At the r²SCAN level, the (11-20) surface of CdHg3S2Te2 (R3m) (10.9 Å film) shows a conduction band minimum below the vacuum level of 4.6 eV. According to r²SCAN, NbCoGe (P6$_{3}$mc) (remark: doubtful: the average over energy may be far from the value at the Fermi level itself, and can even change the other way) has a DOS within ~0.2 eV of E$_{F}$ of 0.250 states/eV per atom. At the DFT-LDA level, the (100) surface of LaCuAlSi2 (I-4m2) (8.1 Å film) shows a WF of 4.0 eV. At the MACE-MPA-0 (machine-learned potential) level, Ti$_{2}$V$_{4}$W$_{3}$ (P$\bar{3}$m1) shows an atomic volume of 15 Å³/atom. At the r²SCAN level, a neutral Ni vacancy defect (Vac$_{Ni}$) (next to 3 In, 5 Ni and 3 Sn) in Ni$_{6}$In$_{2}$SnSb (P$\bar{6}$m2) (30-atom supercell) shows a DOS within ~0.4 eV of E$_{F}$ of 0.603 states/eV per atom. According to r2SCAN+rVV10, the (1 1 0) facet of LiTaCoGa (F$\bar{4}$3m) (film 6.2 angstroms in thickness) has a WF of 3.6 eV. According to r2SCAN+D4+SOC, the (11$\bar{2}$0) facet of CdO (P6$_{3}$/mmc) (film 9.6 angstroms in thickness) has a conduction band minimum below the vacuum level of 4.8 eV. At the r2SCAN+D3(BJ) level, ordered In$_{0.5}$Ga$_{1.5}$NAs (Cm) shows an atomic volume of 18 Å³/atom. According to r²SCAN, Mg$_{4}$Ag$_{3}$Ge (R$\bar{3}$m) has a heat of formation of -0.2 eV per atom. According to r²SCAN, the (001) surface of Ni4CuSe8 (F-43m) (14.8 Å film) has a nearest-neighbor distance averaged over all atoms of 2.356 Å, a film thickness t from the outermost nuclear positions of 12.71 Å and a min. internuclear distance of 2.319 Å. At the rev-vdW-DF2 level, La$_{2}$PtPdP$_{2}$ (P$\bar{6}$m2) shows a DOS within ~0.4 eV of E$_{F}$ of 0.382 states/eV per atom. According to r²SCAN, a Cd substitutional on Pd (Cd$_{Pd}$) (site 3 of 5) in Zr$_{3}$Pd$_{12}$In (P4/mmm) (1 in every 24 substituted) (remark: doubtful: the average over energy may be far from the value at the Fermi level itself, and can even change the other way) has a DOS within ~0.4 eV of E$_{F}$ of 0.350 states/eV per atom. At the DFT-LDA level, the (1 0 1) facet of V$_{2}$Sn (I4/mmm) (film 15.2 angstroms in thickness) (remark: doubtful: it includes the strain energy of another functional's geometry) shows a surface formation energy of 2.2 J/m². According to DFT-LDA, Mn$_{2}$Al$_{3}$Si$_{2}$ (Cm) has a DOS within ~0.4 eV of E$_{F}$ of 0.565 states/eV per atom and a maximum site-projected spin moment of 0.000 Bohr magnetons. According to vdW-DF, a N substitutional on O (N$_{O}$) (site 4 of 4) in C$_{2}$HO$_{2}$ (P2$_{1}$/m) (1 in every 16 substituted) (remark: doubtful: it includes the strain energy of another functional's geometry) has a substitutional energy of 3.6 eV. At the optB88-vdW level, a neutral Pt vacancy defect (Vac$_{Pt}$) (site 1 of 2) in TiSnPt$_{2}$S$_{8}$ (P3m1) (36-atom supercell) (remark: doubtful: the moment doesn't fit the electron count, so bands are partly filled on this k-mesh) shows a net spin magnetization integrated over the cell of 2.748 Bohr magnetons and a maximum site-projected spin moment of 0.486 Bohr magnetons. At the PBEsol+D3(BJ) level, Se (Cmcm) shows a DOS within ~0.2 eV of E$_{F}$ of 0.292 states/eV per atom. According to HSE, the (0 0 1) facet of CrBr$_{2}$ (P4$_{2}$/mnm) (film 9.4 angstroms in thickness) (remark: doubtful: it includes the strain energy of another functional's geometry) has a surface formation energy of 0.6 J/m². According to DFT-LDA, the (1 1 0) facet of Cs$_{2}$NaTiF$_{6}$ (Fm$\bar{3}$m) (film 9.3 angstroms in thickness) has a conduction band minimum below the vacuum level of 2.2 eV. According to r²SCAN, ordered Ga$_{0.25}$Al$_{0.75}$As$_{0.5}$Sb$_{0.5}$ (R3m) has a calculated occupied-unoccupied gap of 0.160 eV. At the HSE level, the (1 1 0) facet of CsIF (I4/mmm) (film 12.3 angstroms in thickness) shows a surface formation energy of 0.1 J/m². According to HSE, the (100) surface of Ag2HgSI2 (Cmc21) (13.6 Å film) has a nearest-neighbor distance averaged over all atoms of 2.582 Å, a film thickness t from the outermost nuclear positions of 11.66 Å and a min. internuclear distance of 2.389 Å. According to r²SCAN, the (10$\bar{1}$0) facet of Mg$_{5}$Bi (P$\bar{6}$2m) (film 14.4 angstroms in thickness) has a surface formation energy of 0.7 J/m². According to r²SCAN, the (1 0 0) facet of CoNi$_{3}$Al$_{3}$ (Imm2) (film 4.0 angstroms in thickness) has a DOS within ~0.2 eV of E$_{F}$ of 0.776 states/eV per atom, a spin polarization near the Fermi level of -33.37 % and a maximum site-projected spin moment of 1.831 Bohr magnetons. At the r²SCAN level, a neutral Y vacancy in K2YSbTe4 (P2/m) (32-atom cell, from the pure elements) shows a ΔE$_{f}$ of 7.4 eV. At the HLE16 level, the (11$\bar{2}$0) facet of FrKCl$_{2}$ (R$\bar{3}$m) (film 11.7 angstroms in thickness) shows an ionization energy of 6.7 eV. According to SG4, a Te substitutional on I (Te$_{I}$) (3-fold site) in Rb$_{2}$NbBr$_{2}$I$_{4}$ (C2/m) (1 in every 16 substituted) has a DOS within ~0.4 eV of E$_{F}$ of 0.674 states/eV per atom. According to r2SCAN+SOC, Ni$_{2}$AuSn$_{4}$ (R$\bar{3}$m) has a DOS within ~0.4 eV of E$_{F}$ of 0.345 states/eV per atom. At the GGA-PBEsol level, a Cd substitutional on In (Cd$_{In}$) (next to 4 Sb) in In$_{3}$NSb$_{2}$ (I$\bar{4}$m2) (1 in every 15 substituted) shows a DOS within ~0.4 eV of E$_{F}$ of 0.323 states/eV per atom. At the GGA-PBEsol level, a (010)-oriented film of MgLa$_{2}$IrO$_{6}$ (t ≈ 8 Å, outermost O atoms replaced with Se) shows a maximum site-projected spin moment of 0.184 Bohr magnetons. According to GGA-PBEsol, Hf$_{4}$FePt (P4/mcc) (remark: without LO-TO splitting) has a highest phonon wavenumber at q = 0 (without LO–TO splitting) of 286 cm^-1. According to HSE, S substituting for O (site 3 of 4) in LiYW2O8 (P2/c) (3.12% S) has a calculated maximum bandgap in the neighbourhood of the Fermi energy of 3.615 eV and a calculated occupied-unoccupied gap of 3.615 eV.